First-principles data

1. (Me2N)3SiMe at a process temperature of 200 °C: PBE-D3 energy at the saddle point on the oxide surface 0.34 eV, reaction energy ΔE on oxide -0.74 eV, log10 of the fractional coverage of the slower surface -8.05